Computed values

Pb2HfTiO6 (space group Fm-3m), +2% biaxial strain in the (001) plane
functional: PBE
hole mass (harmonic mean over directions): 0.430 m_e

Sr2TiPbO6 (space group Fm-3m)
functional: r²SCAN
remark: doubtful
hole mass (harmonic mean over directions): 1.176 m_e

Ge6SeTe5 (space group Cm), +2% biaxial strain in the (001) plane, other dimensions held
functional: SCAN
hole mass (harmonic mean over directions): 0.202 m_e
energy relative to the unstrained cell: 5.399 meV/atom
mean in-plane stress, positive in tension: 1.631 GPa

In3Al2P3As2 (space group Cm)
functional: PBE
remark: doubtful
hole mass (harmonic mean over directions): 0.187 m_e